When In<sub>4</sub>Ca<sub>2</sub>S<sub>5</sub>O<sub>3</sub> in No. 8 is calculated with HSE, the mean electron effective mass is 0.28 m_e.

We ran TASK on Na2AgBi in Cmcm and found that its mean electron effective mass is 0.30 m_e.

When Al<sub>4</sub>Si<sub>4</sub>Te<sub>3</sub>S in No. 6 is calculated with r2SCAN+rVV10, the mean electron effective mass is 0.57 m_e.

When CdZn3Se2STe in Cm is calculated with HSE, the mean electron effective mass is 0.14 m_e.